Calculated properties

Task: estimate the LAK on r2SCAN geometries result for an In atom (bonded to 6 O at 2.11 to 2.37 Å) in amorphous oxide with a metal composition of In:Ga:Zn = 1:3:2 (melt-quench model no. 4, without defects) (remark: such values missed their lab check, which had only other elements; a learned potential made the glass).
Answer: quadrupole coupling constant C_Q of ¹¹⁵In -236 MHz